rhombohedral ordered Cd0.5Zn0.5Te [R3m], -3% biaxial strain in the (0001) plane, other dimensions held; HSE06@PBE; theoretical bandgap 1.7 eV
orthorhombic Cd6S5Se [C222]; DFT (LDA) (remark: doubtful: it includes the strain energy of another functional's geometry); heat of formation -0.6 eV per atom